DFT results

* C5H9NO2PbS (P21): r2SCAN+rVV10 (remark: without LO-TO splitting) top zone-centre optical mode 3352 1/cm